The (116) surface plane of tetragonal Ni2RhSb3Y3 in I-4m2 (nonmagnetic calculation) was studied in DFT-r2SCAN, where its surface energy σ equals 1.26 J m⁻². The (010) surface plane of triclinic ordered In0.5Ga1.5O3 in P-1 was studied in the study of adsorption in HSE06+D4 (starting from r2SCAN's structures), where its CO adsorption energy (HSE06+D4) equals -0.33 eV. The (100) surface of Sr2AlNbO6 in Fm-3m was studied in DFT-r2SCAN, where its surface energy σ equals 1.38 J m⁻². Within DFT-HSE06, rhombohedral InLiMgO6Te in R3 is found to have a theoretical electronic band gap of 3.74 eV.